DFT results

Within r²SCAN+U, Cu2Ni3O2(TeO3)2 (R-3m, rhombohedral) is found to have a shear modulus of 24 GPa and a Young's modulus of 65 GPa.
TbMgAlTe4 (Pnma, orthorhombic) was studied in r²SCAN+rVV10, where its volume equals 32.4 Å³/atom.
Within r2SCAN, CaTa3Ru4 (Im-3m, cubic) is found to have a formation energy of -0.23 eV/atom.
The Na interstitial in Ca3In2P4 (Pnnm, orthorhombic) was studied in a hydrogen-like model (on r²SCAN's band mass) (remark: a hydrogen-like estimate), where its defect's donor level, below the conduction-band bottom equals 0.01 eV and its defect's deepest level, from the nearer band edge equals 0.01 eV.
Within r²SCAN+rVV10, Ba4PtSe3 (I4/mmm, tetragonal) (elements: metals) (remark: another defect is cheaper) is found to have an energy of the cheapest swap of two unlike atoms of 7.54 eV.
Within r²SCAN+U, KCa7YCu7F32 (P2) is found to have a volume of 12.9 Å³/atom.
RbNaLiTlF6 (C2/c) was studied in HSE06, where its calculated band gap equals 5.61 eV.
Within HSE06, TlBO2 (P41) is found to have a calculated least direct gap of 3.72 eV.
Within r²SCAN+rVV10, the (010) surface of Be2ReO(OH)N2 (Pmn21) is found to have an ionization potential of 3.65 eV.
Within r²SCAN+U+rVV10, the (011) face of Cu(NO3)2 (P-1, triclinic) is found to have a surface energy of 1.01 J/m2.
Ca3GeTe4 (R3m, rhombohedral) was studied in r²SCAN+rVV10, where its density equals 4.64 g/cm³, its energy above competing phases equals 26 meV/atom and its cohesive energy equals 4.03 eV/atom.
PdAlF6 (P-1, triclinic) was studied in r2SCAN, where its density equals 4.47 g/cm³, its energy above competing phases equals 74 meV/atom and its cohesive energy equals 4.22 eV/atom.